Calculated properties

ωB97X-D3(BJ) run on initial complex of Ti(CH₃)Cl₃ with AlH(CH₃)₂ on the gas-phase ligand-exchange pathway to TiHCl₃ + Al(CH₃)₃, singlet finished: Al–C separation for the bond created by the reaction = 3.90 Å, aluminum-carbon bond order from Mayer analysis for the bond that the reaction forms = 0.00
ωB97X-D3(BJ) run on reactant complex of the gas-phase ligand exchange Rh(EtCp)(CO)2 + AlH3 → RhH(CO)2 + AlH2(EtCp), singlet finished: Al–C separation for the bond created by the reaction = 3.13 Å, aluminum-carbon bond order from Mayer analysis for the bond that the reaction forms = 0.07
ωB97X-D3(BJ) run on reactant complex of the gas-phase ligand exchange Rh(MeCp)(chd) + Al(CH3)3 → Rh(CH3)(chd) + Al(MeCp)(CH3)2, singlet; chd: 1,3-cyclohexadiene finished: Al–C separation for the bond created by the reaction = 2.96 Å, aluminum-carbon bond order from Mayer analysis for the bond that the reaction forms = 0.12
ωB97X-D3(BJ) run on activated complex in the gas-phase protolytic reaction between Al(CH₃)F₂ and HF that yields AlF₃ and CH₄, singlet path finished: length of the breaking Al–C bond = 2.03 Å, Al-C Mayer bond order (breaking bond) = 0.85, length of the breaking H–F bond = 1.07 Å, H-F Mayer bond order (breaking bond) = 0.57, length of the developing aluminum–fluorine bond = 1.89 Å, Al–F Mayer bond order (forming bond) = 0.52
ωB97X-D3(BJ) run on initial complex of Al(CH₃)₂Cl with TiCl₄ on the gas-phase ligand-exchange pathway to Al(CH₃)Cl₂ + Ti(CH₃)Cl₃, singlet finished: length of the Al–C bond that is cleaved in the reaction = 1.94 Å, aluminum-carbon bond order from Mayer analysis for the bond that the reaction breaks = 1.12, length of the Ti–Cl bond that is cleaved in the reaction = 2.39 Å, titanium-chlorine bond order from Mayer analysis for the bond that the reaction breaks = 0.71, Al–Cl separation for the bond created by the reaction = 2.32 Å, aluminum-chlorine bond order from Mayer analysis for the bond that the reaction forms = 0.55
ωB97X-D3(BJ) run on the reactant complex of the gas-phase protolysis Al(C2H5)F2 + HF → AlF3 + C2H6, singlet finished: length of the Al–C bond that is cleaved in the reaction = 1.93 Å, aluminum-carbon bond order from Mayer analysis for the bond that the reaction breaks = 1.07, length of the H–F bond that is cleaved in the reaction = 0.95 Å, hydrogen-fluorine bond order from Mayer analysis for the bond that the reaction breaks = 0.86, Al–F separation for the bond created by the reaction = 2.06 Å, aluminum-fluorine bond order from Mayer analysis for the bond that the reaction forms = 0.35
ωB97X-D3(BJ) run on reactant complex of the gas-phase ligand exchange ScCp2Cl + AlH3 → ScHCpCl + AlH2Cp, singlet finished: Al–C separation for the bond created by the reaction = 3.64 Å, aluminum-carbon bond order from Mayer analysis for the bond that the reaction forms = 0.00
ωB97X-D3(BJ) run on gas-phase ligand exchange Al(CH3CH(CH3)O)(CH3)2 + In(CH3)3 → Al(CH3)3 + In(CH3CH(CH3)O)(CH3)2 finished: newly formed Al–C bond distance in product 1 = 1.96 Å, Mayer bond order (MBO) of the newly formed Al–C bond in the first product = 1.06, Hirshfeld charge q(Al) in the first product = 0.59 e, length of the new indium–oxygen bond in the second reaction product = 2.00 Å, Mayer bond order of the second product's new indium–oxygen bond = 0.88, Hirshfeld atomic charge of In in the second reaction product = 0.64 e
ωB97X-D3(BJ) run on transition state of the gas-phase ligand exchange Ti(CH3)2Cp2 + AlCl3 → Ti(CH3)2CpCl + AlCpCl2, singlet path, step 1 of 2 finished: Al–C separation for the bond created by the reaction = 2.10 Å, aluminum-carbon bond order from Mayer analysis for the bond that the reaction forms = 0.68
ωB97X-D3(BJ) run on first-order saddle point for AlH(CH₃)₂ + CH₃CH(CH₃)OH -> AlH(CH₃CH(CH₃)O)(CH₃) + CH₄ in the gas phase (protolysis step), singlet path finished: length of the breaking Al–C bond = 2.14 Å, Al-C Mayer bond order (breaking bond) = 0.66, length of the breaking H–O bond = 1.20 Å, H-O Mayer bond order (breaking bond) = 0.45, length of the developing aluminum–oxygen bond = 1.87 Å, Al–O Mayer bond order (forming bond) = 0.62